{"compound": "LaMgMnSnO₆", "space_group": "Pc, monoclinic", "method": "r2SCAN+U", "mean Bader basin volume (Mg) [Å³]": 5.3, "mean Bader basin volume (La) [Å³]": 17.2, "mean Bader basin volume (Mn) [Å³]": 8.1, "mean Bader basin volume (Sn) [Å³]": 9.8, "mean Bader basin volume (O) [Å³]": 13.2}
{"compound": "Al₂SnOCl₆", "space_group": "P2₁/c, monoclinic", "method": "r2SCAN+rVV10", "mean Bader basin volume (Al) [Å³]": 4.2, "mean Bader basin volume (Sn) [Å³]": 24.3, "mean Bader basin volume (O) [Å³]": 17.7, "mean Bader basin volume (Cl) [Å³]": 34.3}